Calculated properties

Mn8N, (111) film, about 8 Å thick, with Ni for the outermost Mn
functional: r2SCAN
DOS near E<sub>F</sub> (about ±0.2 eV): 0.595 states/eV per atom
spin polarisation in the vicinity of the Fermi level: -13.92 %
max. atomic spin moment m<sub>s</sub>: 3.442 μ_B

CrLiRb<sub>2</sub>I<sub>6</sub> (P-3m1)
functional: r2SCAN
magnetization M: 0.30 μB per atom